DFT results

One impact of a neutral 25 eV Cl atom on bare Ru(0001) (incident along the normal, on a line that passes 0.77 Å from Ru at the top and 1.30 Å from Ru 2.0 Å below the top, slab at 0 K, depths below the host's highest atom, negative above it) was studied in r²SCAN molecular dynamics (remark: one trajectory, not a mean), where its kinetic energy of the target slab 114.4 fs into the simulation equals 3.61 eV and its kinetic energy of the target slab 156.4 fs into the simulation equals 5.89 eV.
Within r²SCAN molecular dynamics, one impact of a neutral 50 eV Ar atom on hydroxylated m-HfO2 (-111) bearing 2.3 on-top and 2.3 bridge-bonded OH/nm², after replacement of OH by Cl at 3.1/nm² (normal incidence, aimed 0.1 Å from the highest Hf atom, on a line passing 1.87 Å from O at the top and 0.10 Å from Hf 1.0 Å below the top, slab at 0 K, depth measured below the host's highest atom, negative above it) (remark: the pseudopotentials make the closest collision's repulsion too high; the total energy wasn't well conserved; one trajectory, not a mean) is found to have a kinetic energy of the target slab 0.8 fs into the simulation of 0.00 eV, a kinetic energy of the target slab 5 fs into the simulation of 0.00 eV, a kinetic energy of the target slab 9.2 fs into the simulation of 0.00 eV, a kinetic energy of the target slab 13.4 fs into the simulation of 0.02 eV, a kinetic energy of the target slab 17.7 fs into the simulation of 0.18 eV and a kinetic energy of the target slab 23.6 fs into the simulation of 5.00 eV.
One impact of a neutral 15 eV Ar atom on MgO(100) surface without adsorbates (normal incidence, on a line 1.09 Å from O and 1.11 Å from Mg, both at the top, slab at 0 K, depth measured down from the highest host atom, negative above it) was studied in r²SCAN molecular dynamics (remark: the total energy wasn't well conserved; one trajectory, not a mean), where its kinetic energy of the target slab 1.3 fs into the simulation equals 0.00 eV, its kinetic energy of the target slab 8.9 fs into the simulation equals 0.00 eV, its kinetic energy of the target slab 16.6 fs into the simulation equals 0.00 eV, its kinetic energy of the target slab 24.3 fs into the simulation equals 0.06 eV, its kinetic energy of the target slab 33.2 fs into the simulation equals 1.65 eV and its kinetic energy of the target slab 35.5 fs into the simulation equals 2.87 eV.
One impact of a neutral 25 eV Ar atom on SiO2 α-quartz (0001) with 9.7 geminal Si–OH per nm², following replacement of 6.3 OH per nm² with F (perpendicular impact aimed 0.42 Å off the topmost F and 1.70 Å off H 0.1 Å under the top, slab held at 0 K, depths counted downward from the highest host atom, negative above it) was studied in r²SCAN molecular dynamics (remark: the total energy wasn't well conserved; one trajectory, not a mean), where its kinetic energy of the target slab 1.2 fs into the simulation equals 0.00 eV, its kinetic energy of the target slab 7.1 fs into the simulation equals 0.00 eV, its kinetic energy of the target slab 13 fs into the simulation equals 0.07 eV, its kinetic energy of the target slab 20.4 fs into the simulation equals 4.47 eV, its kinetic energy of the target slab 34 fs into the simulation equals 15.37 eV and its kinetic energy of the target slab 50.2 fs into the simulation equals 11.88 eV.
One impact of a neutral 50 eV Ar atom on TiN(100) surface without adsorbates (perpendicular impact aimed 1.08 Å off the topmost N and 1.12 Å off Ti 0.2 Å under the top, slab held at 0 K, depths counted downward from the highest host atom, negative above it) was studied in r²SCAN molecular dynamics (remark: one trajectory, not a mean), where its kinetic energy of the target slab 0.8 fs into the simulation equals 0.00 eV, its kinetic energy of the target slab 5 fs into the simulation equals 0.00 eV, its kinetic energy of the target slab 9.2 fs into the simulation equals 0.00 eV, its kinetic energy of the target slab 13.4 fs into the simulation equals 0.03 eV, its kinetic energy of the target slab 17.8 fs into the simulation equals 0.60 eV and its kinetic energy of the target slab 22.9 fs into the simulation equals 6.04 eV.
One impact of a neutral 25 eV Ar atom on Si(100)-(2×1), with one H on each dimer atom, after adding 2.5 HCl per nm² (incident along the normal, on a line that passes 0.89 Å from H 0.8 Å below the top and 0.40 Å from Si 2.1 Å below the top, slab at 0 K, depths below the host's highest atom, negative above it) was studied in r²SCAN molecular dynamics (remark: one trajectory, not a mean), where its kinetic energy of the target slab 394.2 fs into the simulation equals 7.41 eV and its kinetic energy of the target slab 434.8 fs into the simulation equals 9.03 eV.
Within r²SCAN molecular dynamics, one impact of a neutral 25 eV Xe atom on Mo(110) with 0.5 ML O in threefold hollows, (2×1) (incident along the normal, on a line that passes 0.97 Å from Mo 0.1 Å below the top and 1.70 Å from Mo at the top, slab at 0 K, depths below the host's highest atom, negative above it) (remark: one trajectory, not a mean) is found to have a kinetic energy of the target slab 61.2 fs into the simulation of 10.28 eV, a kinetic energy of the target slab 103.1 fs into the simulation of 10.28 eV, a kinetic energy of the target slab 187.1 fs into the simulation of 6.45 eV, a kinetic energy of the target slab 268.1 fs into the simulation of 10.79 eV, a kinetic energy of the target slab 340.1 fs into the simulation of 7.39 eV and a kinetic energy of the target slab 412.1 fs into the simulation of 5.79 eV.
One impact of a neutral 50 eV Ar atom on β-Si3N4(0001) with OH and NH coverages of 6.0 and 6.0 nm⁻² (along the normal, aimed 0.1 Å from the highest Si atom, closest distance of the line 0.96 Å to O 1.2 Å above the top and 1.84 Å to H 1.1 Å above the top, with the slab at 0 K, depths taken from the host's highest atom, positive beneath, negative above) was studied in r²SCAN molecular dynamics (remark: one trajectory, not a mean), where its kinetic energy of the target slab 0.8 fs into the simulation equals 0.00 eV, its kinetic energy of the target slab 5 fs into the simulation equals 0.00 eV, its kinetic energy of the target slab 9.2 fs into the simulation equals 0.03 eV, its kinetic energy of the target slab 13.4 fs into the simulation equals 1.07 eV, its kinetic energy of the target slab 18.9 fs into the simulation equals 10.64 eV and its kinetic energy of the target slab 25.7 fs into the simulation equals 17.13 eV.